1. FeCoNiB3 [Cm], neutral B vacancy (site 4 of 6), pure-element reservoirs, 36-atom supercell: N12 (remark: doubtful: it includes the strain energy of another functional's geometry) defect formation enthalpy ΔHf 1.31 eV
2. MgLuAlO4 [R3m], neutral Mg-on-Al antisite, 28-atom cell, from the pure elements: DFT (PBEsol) defect formation enthalpy ΔHf 2.84 eV
3. SnGe11 [R3], neutral Sn vacancy, Sn-rich limit, 48-atom supercell: r2SCAN+SOC (remark: doubtful: it includes the strain energy of another functional's geometry) defect formation enthalpy ΔHf 2.73 eV
4. VNbCSn [P-6m2], neutral vanadium vacancy, pure-element reservoirs, 32-atom supercell: TM (remark: doubtful: it includes the strain energy of another functional's geometry) defect formation enthalpy ΔHf 2.74 eV